copper sulfide (Cu2S) (#216), in the Cu2Se lattice by PBE => mean distance to the nearest neighbour 2.519 Å, mean distance from the S site to its 4 nearest neighbours 2.519 Å
WAl4 (Cm), +1% uniaxial strain along [001], other dimensions held by r²SCAN => mean distance to the nearest neighbour 2.613 Å, shortest distance from Al to its first shell of neighbours 2.544 Å, longest distance from Al to its first shell of neighbours 3.350 Å
MgCd4Se2Te3 (#119), +1.5% [110] uniaxial strain, lateral dimensions fixed by PBEsol => mean distance to the nearest neighbour 2.724 Å, shortest distance from Mg to its first shell of neighbours 2.609 Å, longest distance from Mg to its first shell of neighbours 2.609 Å
scandium gallium zinc oxide (ScGaZnO4) (#160), in the InGaZnO4 lattice by PBE => mean distance to the nearest neighbour 2.013 Å, mean distance from the Sc site to its 6 nearest neighbours 2.183 Å
KNb4O5F (#123), [100]–[001] shear strain: +3.6% by r²SCAN => mean distance to the nearest neighbour 2.162 Å, shortest distance from F to its first shell of neighbours 2.196 Å, longest distance from F to its first shell of neighbours 2.196 Å
1T-HfS2 (#164), (0001) in-plane biaxial strain of -3.6%, no out-of-plane cell relaxation by PBE+D3(BJ) => mean distance to the nearest neighbour 2.507 Å, shortest distance from Hf to its first shell of neighbours 2.507 Å, longest distance from Hf to its first shell of neighbours 2.507 Å
MoSe2, sheet by PBE => mean distance to the nearest neighbour 2.543 Å, height between the outermost atoms 3.342 Å, lattice constant a 3.320 Å, mean distance from the Se site to its 3 nearest neighbours 2.543 Å
CuGaSeTe, ultrathin sheet by PBEsol => mean distance to the nearest neighbour 2.424 Å, height between the outermost atoms 4.450 Å, lattice constant a 3.890 Å, mean distance from the Cu site to its 4 nearest neighbours 2.423 Å
iron nickel boride (FeNi3B4) (#8), [010]–[001] shear strain: +1.5% by PBEsol => mean distance to the nearest neighbour 1.930 Å, shortest distance from Fe to its first shell of neighbours 2.048 Å, longest distance from Fe to its first shell of neighbours 2.146 Å
lanthanum palladium silicide (LaPd2Si3) (#191), in the LaPd2Ga3 lattice by PBEsol => mean distance to the nearest neighbour 2.720 Å, mean distance from the Si site to its 8 nearest neighbours 2.669 Å
zinc copper oxide (ZnCuO2) (#99), in the ZnSnO2 lattice by rev-vdW-DF2 => mean distance to the nearest neighbour 1.959 Å, mean distance from the Cu site to its 4 nearest neighbours 1.956 Å
HfGe4SiN8 (#160), (10-10) in-plane biaxial strain of +1.6%, no out-of-plane cell relaxation by r²SCAN => mean distance to the nearest neighbour 1.950 Å, shortest distance from N to its first shell of neighbours 1.903 Å, longest distance from N to its first shell of neighbours 2.070 Å
ZrSeTe (#160), in the MoSeTe lattice by PBE+D3(BJ) => mean distance to the nearest neighbour 2.709 Å, mean distance from the Zr site to its 6 nearest neighbours 2.758 Å
Sn2GeSiO8 (#5), (100) in-plane biaxial strain of +1.5%, no out-of-plane cell relaxation by PBEsol => mean distance to the nearest neighbour 1.741 Å, shortest distance from O to its first shell of neighbours 1.638 Å, longest distance from O to its first shell of neighbours 1.966 Å
ordered Sn0.2Si0.8C (#160), +1.6% [0001] uniaxial strain, lateral dimensions fixed by PBE => mean distance to the nearest neighbour 1.930 Å, shortest distance from Si to its first shell of neighbours 1.876 Å, longest distance from Si to its first shell of neighbours 1.950 Å
Nb-W-Mo compound Nb2W2Mo (#12), (001) in-plane biaxial strain of -3%, no out-of-plane cell relaxation by LDA => mean distance to the nearest neighbour 2.630 Å, shortest distance from Mo to its first shell of neighbours 2.643 Å, longest distance from Mo to its first shell of neighbours 2.751 Å